DFT results

Compound  System  Method  Remark  Result
amorphous InGaZnO4 with a surface OH density of 6.9 nm⁻²  N atom (in C8H19N2OW; bonded to C and W) of the adsorbed product of the step O-W(NtBu)2(NMe2)* + H2O → O-W(NtBu)2(OH)* + HNMe2 (earlier: W(NtBu)2(NMe2)2 binds at O-H and loses NMe2 as HNMe2), coverage 0.86 per nm²  r²SCAN+rVV10  one small patch, and a learned potential made the glass; the surface is metastable, as it has a lower form; the product may have lower forms  N-C bond distance 1.44 Å; N-W bond distance 1.75 Å; vertical distance above the highest heavy atom of the adsorbate-free surface 1.7 Å
unpassivated Si(111) surface in the 2×2 adatom–rest-atom structure  N atom (bonded to 2 C, and to Si of the surface) of intact adsorbed pyridine, coverage 0.65 per nm²  r²SCAN+rVV10  the real surface's full reconstruction is left out  N-C bond distance 1.41 Å; distance from adsorbate N to the bonded surface Si atom 1.81 Å; vertical distance above the highest heavy atom of the adsorbate-free surface 0.7 Å
clean NiSi(010) slab (Miller indices referred to the Pnma cell with b shortest)  N atom (bonded to 2 C and Si, and to Si of the surface) of intact adsorbed SiH3(NMe2), coverage 0.89 per nm²  r²SCAN+rVV10  the thin slab distorts; the surface is metastable, as it has a lower form  N-C bond distance 1.48 Å; N-Si bond distance 1.87 Å; distance from adsorbate N to the bonded surface Si atom 1.95 Å; vertical distance above the highest heavy atom of the adsorbate-free surface 2.0 Å
clean Ge(100)-p(2×2) with buckled dimers  N atom (bonded to 2 C and Hf, and to Ge of the surface; one of 2 alike) of intact adsorbed Hf(NMe2)4, coverage 0.78 per nm²  r²SCAN+rVV10  -  N-C bond distance 1.48 Å; N-Hf bond distance 2.33 Å; distance from adsorbate N to the bonded surface Ge atom 2.02 Å; vertical distance above the highest heavy atom of the adsorbate-free surface 1.3 Å
bare wurtzite ZnO(10-10)  N atom (in C4H10N; bonded to 2 C, and to 2 Zn of the surface) of the adsorbed product of the step SiH2(NEt2)2 → SiH2(NEt2)* + NEt2*, coverage 0.75 per nm²  r²SCAN+rVV10  the product may have lower forms  N-C bond distance 1.48 Å; distance from N to the nearest surface Zn atom 2.08 Å; longest N–Zn bond length to the surface 2.09 Å; vertical distance above the highest heavy atom of the adsorbate-free surface 1.7 Å
bare (001) surface of C54-TiSi2  N atom (bonded to C and W) of intact adsorbed W(NtBu)2(NMe2)2, coverage 0.64 per nm²  r²SCAN+rVV10  the thin slab distorts; the surface is metastable, as it has a lower form; partly dissociated, with a bond stretched by over 18%; a bond of the surface opens  N-C bond distance 1.44 Å; N-W bond distance 1.78 Å; vertical distance above the highest heavy atom of the adsorbate-free surface 3.1 Å